[hybrid DFT (HSE06)] orthorhombic Al4Co2TaTi (space group Pmm2), point defect V_Ta^{×}, 32-atom supercell, elemental reference states (remark: doubtful: it includes the strain energy of another functional's geometry): formation energy = 1.46 eV
[SevenNet-0 (machine-learned potential)] cubic Au4SrSb (space group F-43m), point defect V_Sb^{×}, 24-atom supercell, elemental reference states: formation energy = 0.12 eV
[DFT (r2SCAN)] hexagonal AgEuP (space group P6_3/mmc), point defect V_P^{×}, 24-atom supercell, elemental reference states: formation energy = 3.24 eV
[r2SCAN+rVV10] monoclinic Cu2FeSc8 (space group C2/m), point defect Fe_Cu^{×}, 33-atom supercell, elemental reference states: formation energy = 1.26 eV
[DFT-PBEsol] orthorhombic In4As3Sb (space group Pmm2), point defect V_In^{×} (next to 3 As and 1 Sb), 32-atom supercell, elemental reference states (remark: doubtful: the k-mesh, or the interpolation on it, may be too coarse): formation energy = 2.50 eV
[r2SCAN+rVV10] trigonal Al4Ga4Se7S (space group P3m1), point defect V_Ga^{×} (site 4 of 4), 48-atom supercell, elemental reference states (remark: doubtful: it includes the strain energy of another functional's geometry): formation energy = 2.03 eV
[DFT (r2SCAN)] Sr2MgAu3Al4 (space group P-4m2), neutral Mg-on-Au antisite (4-fold site), 30-atom cell, from the pure elements: formation energy = 1.22 eV
[DFT-PBEsol] rhombohedral NbTa3VC5 (space group R3m), point defect Vac_Ta^{×} (site 2 of 3), 40-atom supercell, elemental reference states: formation energy = 4.75 eV